First-principles data

SrCaRu2P2 (space group Imma)
functional: hybrid DFT (HSE06)
cell volume per atom: 22.9 Å³ per atom